Computed values

Calculations on CdZn$_3$Te$_2$Se$_2$ in Fmm2 with PET-MAD-S 1.6 (machine-learned potential) yield a bulk elastic modulus of 49 GPa.